Simulation summary

compound & space group & theory & computed band-gap energy [eV] \\
\hline
monoclinic Al5Cu2AgNi2 & C2/m, no. 12 & PBEsol & 0.0 \\